| formula | space group | system | theory | result |
|---|---|---|---|---|
| NiCoSi₄ | Pmmn | -3% (100) biaxial strain | WC | density of states within about 0.4 eV of the Fermi level 0.198 states/eV per atom; energy relative to the unstrained cell 25.84 meV/atom; mean in-plane stress, positive in tension -11.74 GPa |
| InCo₃Sc₂ | P6₃/mmc | - | DFT-r2SCAN | density of states within about 0.4 eV of the Fermi level 0.629 states/eV per atom; spin polarisation near the Fermi level -21.49 %; shear modulus (Hill average) 32.45 GPa; Young's modulus (Hill average) 88.81 GPa; elastic constant C11 206.4 GPa; elastic constant C12 71.89 GPa |